Computed values

Task: estimate the r2SCAN result for RbTlMgF6 in Imma.
Answer: 2p-projected electron count per F site in the occupied bands 5.7 and barycentre of the filled part of the F 2p band referenced to the valence band edge Ev -1.49 eV

Q: What does r²SCAN+rVV10 give for C24H10Cr2F4O10P2 in P-1?
A: The 3d-projected electron count per Cr site in the occupied bands is 5.5, the barycentre of the filled part of the Cr 3d band referenced to the valence band edge Ev is -1.61 eV, the 1s-projected electron count per H site in the occupied bands is 0.7, the barycentre of the filled part of the H 1s band referenced to the valence band edge Ev is -5.51 eV, the 2p-projected electron count per C site in the occupied bands is 2.5 and the barycentre of the filled part of the C 2p band referenced to the valence band edge Ev is -4.99 eV.

Q: What does r²SCAN+rVV10 give for ZnNiMnTe3 in P2_1/m?
A: The 5s-projected electron count per Te site in the occupied bands is 1.9, the occupied Te 5s band centre relative to EF is -11.45 eV, the 5p-projected electron count per Te site in the occupied bands is 4.6 and the occupied Te 5p band centre relative to EF is -3.02 eV.

Task: estimate the r2SCAN result for Ba3Pd2In in P21/c.
Answer: 5p-projected electron count per In site in the occupied bands 2.8 and occupied In 5p band centre relative to EF -1.58 eV

Task: estimate the r2SCAN result for TaNb5C6 in C2/m.
Answer: 5d-projected electron count per Ta site in the occupied bands 3.6, 4d-projected electron count per Nb site in the occupied bands 3.9, 2p-projected electron count per C site in the occupied bands 3.3 and occupied C 2p band centre relative to EF -4.61 eV

Q: What does r2SCAN give for ordered K1.5Na0.5CuP in Pm?
A: The 3p-projected electron count per K site in the occupied bands is 6.0, the barycentre of the filled part of the K 3p band referenced to the valence band edge Ev is -14.81 eV, the 3d-projected electron count per Cu site in the occupied bands is 9.8, the barycentre of the filled part of the Cu 3d band referenced to the valence band edge Ev is -2.23 eV, the 3p-projected electron count per P site in the occupied bands is 4.6 and the barycentre of the filled part of the P 3p band referenced to the valence band edge Ev is -1.78 eV.

Q: What does r²SCAN+U give for TiV3O8 in Cc?
A: The 3d-projected electron count per Ti site in the occupied bands is 1.9, the barycentre of the filled part of the Ti 3d band referenced to the valence band edge Ev is -4.82 eV, the 3d-projected electron count per V site in the occupied bands is 2.9, the barycentre of the filled part of the V 3d band referenced to the valence band edge Ev is -4.11 eV, the 2p-projected electron count per O site in the occupied bands is 4.9 and the barycentre of the filled part of the O 2p band referenced to the valence band edge Ev is -4.44 eV.

Q: What does r2SCAN give for Ta5Al3B in P6_3/mcm?
A: The 5d-projected electron count per Ta site in the occupied bands is 4.0, the occupied Ta 5d band centre relative to EF is -2.35 eV, the 3p-projected electron count per Al site in the occupied bands is 2.3, the occupied Al 3p band centre relative to EF is -2.84 eV, the 2p-projected electron count per B site in the occupied bands is 2.5 and the occupied B 2p band centre relative to EF is -3.58 eV.

Q: What does r2SCAN give for Sr2Cu3Au in Fmmm?
A: The 3d-projected electron count per Cu site in the occupied bands is 9.9, the occupied Cu 3d band centre relative to EF is -2.84 eV, the 5d-projected electron count per Au site in the occupied bands is 9.8 and the occupied Au 5d band centre relative to EF is -4.97 eV.

Task: estimate the r2SCAN result for In4Sn3O12 in P1.
Answer: 5p-projected electron count per Sn site in the occupied bands 0.9, barycentre of the filled part of the Sn 5p band referenced to the valence band edge Ev -3.47 eV, 2p-projected electron count per O site in the occupied bands 5.0 and barycentre of the filled part of the O 2p band referenced to the valence band edge Ev -2.05 eV

Task: estimate the r2SCAN result for CaNiPd2Ga4 in R-3m.
Answer: 3d-projected electron count per Ni site in the occupied bands 8.9, occupied Ni 3d band centre relative to EF -2.01 eV, 4d-projected electron count per Pd site in the occupied bands 9.3, occupied Pd 4d band centre relative to EF -3.77 eV, 4s-projected electron count per Ga site in the occupied bands 1.2 and occupied Ga 4s band centre relative to EF -6.71 eV

Task: estimate the r2SCAN result for Sc2Au2Zn in P4/mbm.
Answer: 3d-projected electron count per Sc site in the occupied bands 2.0, occupied Sc 3d band centre relative to EF -2.26 eV, 5d-projected electron count per Au site in the occupied bands 9.6, occupied Au 5d band centre relative to EF -5.37 eV, 3d-projected electron count per Zn site in the occupied bands 10 and occupied Zn 3d band centre relative to EF -7.19 eV

Task: estimate the r2SCAN result for Na3Li4Sn2 in P-3m1.
Answer: 5s-projected electron count per Sn site in the occupied bands 1.6, occupied Sn 5s band centre relative to EF -6.66 eV, 5p-projected electron count per Sn site in the occupied bands 4.0 and occupied Sn 5p band centre relative to EF -1.15 eV

Task: estimate the r2SCAN result for Ba6MgZn2 in Immm.
Answer: 5p-projected electron count per Ba site in the occupied bands 6.0, occupied Ba 5p band centre relative to EF -14.54 eV, 3d-projected electron count per Zn site in the occupied bands 10 and occupied Zn 3d band centre relative to EF -7.24 eV

Task: estimate the r2SCAN result for Mn2CuSb3 in P-4m2.
Answer: 3d-projected electron count per Mn site in the occupied bands 5.7, occupied Mn 3d band centre relative to EF -3.04 eV, 3d-projected electron count per Cu site in the occupied bands 9.8, occupied Cu 3d band centre relative to EF -3.09 eV, 5s-projected electron count per Sb site in the occupied bands 1.8 and occupied Sb 5s band centre relative to EF -9.51 eV

Q: What does r²SCAN+rVV10 give for Na3RaAs2 in Immm?
A: The 4s-projected electron count per As site in the occupied bands is 1.8, the barycentre of the filled part of the As 4s band referenced to the valence band edge Ev is -9.21 eV, the 4p-projected electron count per As site in the occupied bands is 4.6 and the barycentre of the filled part of the As 4p band referenced to the valence band edge Ev is -1.23 eV.

Task: estimate the r2SCAN result for LaPdPt2Ga2 in P-3m1.
Answer: 5d-projected electron count per La site in the occupied bands 2.0, occupied La 5d band centre relative to EF -2.73 eV, 4f-projected electron count per La site in the occupied bands 0.2, occupied La 4f band centre relative to EF -1.98 eV, 4d-projected electron count per Pd site in the occupied bands 9.3 and occupied Pd 4d band centre relative to EF -3.16 eV

Q: What does r2SCAN give for Cs4SrPb3F12 in Im-3m?
A: The 2p-projected electron count per F site in the occupied bands is 5.7 and the barycentre of the filled part of the F 2p band referenced to the valence band edge Ev is -3.47 eV.

Q: What does r2SCAN give for Zr2TiPd4P4 in Pm?
A: The 3p-projected electron count per P site in the occupied bands is 3.8 and the occupied P 3p band centre relative to EF is -4.28 eV.

Q: What does r2SCAN give for Sr3BiGaO6 in P2_1/c?
A: The 4p-projected electron count per Ga site in the occupied bands is 0.7, the barycentre of the filled part of the Ga 4p band referenced to the valence band edge Ev is -3.86 eV, the 2p-projected electron count per O site in the occupied bands is 5.2 and the barycentre of the filled part of the O 2p band referenced to the valence band edge Ev is -2.35 eV.

Q: What does r²SCAN+rVV10 give for SnN2F4 in P-1?
A: The 2p-projected electron count per F site in the occupied bands is 5.6 and the barycentre of the filled part of the F 2p band referenced to the valence band edge Ev is -1.94 eV.

Q: What does r2SCAN give for KAlGeO4 in P6_3?
A: The 4p-projected electron count per Ge site in the occupied bands is 1.0, the barycentre of the filled part of the Ge 4p band referenced to the valence band edge Ev is -3.81 eV, the 2p-projected electron count per O site in the occupied bands is 5.2 and the barycentre of the filled part of the O 2p band referenced to the valence band edge Ev is -1.95 eV.

Task: estimate the r²SCAN+rVV10 result for PtPSe4 in C2/m.
Answer: 5d-projected electron count per Pt site in the occupied bands 8.4, occupied Pt 5d band centre relative to EF -4.69 eV, 3p-projected electron count per P site in the occupied bands 2.9, 4p-projected electron count per Se site in the occupied bands 4.2 and occupied Se 4p band centre relative to EF -3.78 eV

Q: What does r2SCAN give for Y2RuIr3Ga4 in P-4m2?
A: The 4s-projected electron count per Ga site in the occupied bands is 1.1, the occupied Ga 4s band centre relative to EF is -7.15 eV, the 4p-projected electron count per Ga site in the occupied bands is 2.1 and the occupied Ga 4p band centre relative to EF is -3.46 eV.